Calculated properties

r²SCAN predicts that Ti2Zn2Al (Cmmm) has a compression modulus of 116 GPa.
r2SCAN+rVV10 predicts that MgCd3Se4 (Pmn21) has an atomic volume of 27.8 Å³ per atom.
r²SCAN gives Pd3Te8 (R-3) a shear modulus of elasticity of 29 GPa and an elastic modulus (E) of 75 GPa.
r2SCAN+rVV10 predicts that ZrTiAs (I4/mmm) has an atomic volume of 17.6 Å³ per atom.
r2SCANh predicts that Zn8ZrSn15O40 (Cm) has a calculated bandgap energy of 2.78 eV.
r²SCAN predicts that the (10-11) surface plane of CaTa11N12 (R32) has a surface energy of 2.45 J/m^2.
r²SCAN gives CdZn3O4 (Pmn21) an atomic volume of 12.8 Å³ per atom.
Measurements on NiAs (P63/mmc) find a density of 7.78 g/cm³ (nickeline, specific gravity). r²SCAN gives niccolite (nickel monoarsenide) a calculated density of 7.87 g/cm3, a crystal binding energy relative to isolated atoms of 4.05 eV/atom and a DOS at EF of 0.464 per eV per atom.
r²SCAN gives AuBi2 (Pa-3) an E_f of -0.01 eV/atom.
r²SCAN predicts that the (0001) surface plane of Nb2CS MAX phase (P63/mmc) has an electron work function of 5.18 eV.
HSE06 predicts that MgInF5 (C2/c) has a calculated bandgap energy of 7.07 eV.
r²SCAN gives Bi3SbTe6 (P21/m) a calculated density of 6.78 g/cm3, a formation energy with respect to competing phases of 37 meV per atom and a crystal binding energy relative to isolated atoms of 2.50 eV/atom.
r²SCAN gives K2C2O4 (Pbam) a calculated bandgap energy of 3.15 eV.
r2SCAN+U gives MnSnI4 (C2/m) a largest atom-resolved magnetic moment of 4.65 μ_B, a magnetization of 0.00 T and a magnetic energy difference ΔE = E_other − EFM (lowest-energy other order) of -1 meV per magnetic atom.
r2SCAN+rVV10 predicts that YAuTe2 (Cm) has a compression modulus of 41 GPa.
r²SCAN gives a neutral O-site vacancy (V_O) in perovskite LaPdO3 (O-rich chemical potentials) an energy of formation of 1.51 eV.
r²SCAN predicts that Gd2MgPtO6 (P21/c) has a calculated bandgap energy of 2.61 eV.
As measured, MgSO3 (phase not stated) has a formation enthalpy of -241 kcal/mol (298 K). r²SCAN gives MgSO3 (R-3) an E_f of -2.02 eV/atom.
r²SCAN predicts that HfCuAl (Amm2) has an atomic volume of 15.8 Å³ per atom.
r²SCAN predicts that Hf2TcPd (Fm-3m) has an atomic volume of 17.5 Å³ per atom.
the study of doping limits (r2SCAN+rVV10, against HSE06's band edges) predicts that Ca3SiBr2 (Immm) has an EC − EF at the n-type doping limit of -0.436 eV and an EF − EV at the p-type doping limit of -0.26 eV.
r²SCAN gives the (20-25) surface plane of La2Rh3Ge (R-3m) (remark: perhaps lowered by a distortion) a surface energy of 1.15 J/m^2.
Measurements on InN (F-43m) find a band gap of 0.61 eV (zincblende, direct). HSE06 predicts that indium mononitride (F-43m) has a calculated bandgap energy of 0.50 eV.
HSE06 gives BaMg3O4 (Pm-3m) a calculated smallest direct gap of 1.61 eV.